Computed values

NbRhPd2 (I4/mmm, no. 139) by DFT-r2SCAN -> interband imaginary permittivity ε″ at 3 eV 35, interband imaginary permittivity ε″ at 5 eV 7.4
Ca2IrCdN (P4/mmm) by DFT-r2SCAN -> interband imaginary permittivity ε″ at 3 eV 8.7, interband imaginary permittivity ε″ at 5 eV 3.3
ScHf2Al9 (P4/mmm, no. 123) by DFT-r2SCAN -> interband imaginary permittivity ε″ at 3 eV 20, interband imaginary permittivity ε″ at 5 eV 12
Ti8In (I4/mmm, no. 139) by DFT-r2SCAN -> interband imaginary permittivity ε″ at 0.5 eV 78, interband imaginary permittivity ε″ at 0.75 eV 53, interband imaginary permittivity ε″ at 1 eV 45, interband imaginary permittivity ε″ at 1.25 eV 36, interband imaginary permittivity ε″ at 1.5 eV 31, interband imaginary permittivity ε″ at 2 eV 22
Sc4TiRu5 (P4/mmm, no. 123) by DFT-r2SCAN -> interband imaginary permittivity ε″ at 0.5 eV 38, interband imaginary permittivity ε″ at 0.75 eV 16, interband imaginary permittivity ε″ at 1 eV 5.5, interband imaginary permittivity ε″ at 1.25 eV 3.3, interband imaginary permittivity ε″ at 1.5 eV 6.7, interband imaginary permittivity ε″ at 2 eV 14
Sr6Ag5In (Immm, no. 71) by DFT-r2SCAN -> interband imaginary permittivity ε″ at 0.5 eV 79, interband imaginary permittivity ε″ at 0.75 eV 33, interband imaginary permittivity ε″ at 1 eV 14, interband imaginary permittivity ε″ at 1.25 eV 9.1, interband imaginary permittivity ε″ at 1.5 eV 5.4, interband imaginary permittivity ε″ at 2 eV 5.8
Ba3RhAu (P2_1/m, no. 11) by DFT-r2SCAN -> interband imaginary permittivity ε″ at 0.5 eV 40, interband imaginary permittivity ε″ at 0.75 eV 27, interband imaginary permittivity ε″ at 1 eV 14, interband imaginary permittivity ε″ at 1.25 eV 12, interband imaginary permittivity ε″ at 1.5 eV 12, interband imaginary permittivity ε″ at 2 eV 13
Y8Sb3Te4S (R-3m, no. 166) by r²SCAN+rVV10 -> interband imaginary permittivity ε″ at 3 eV 7.2, interband imaginary permittivity ε″ at 5 eV 8.9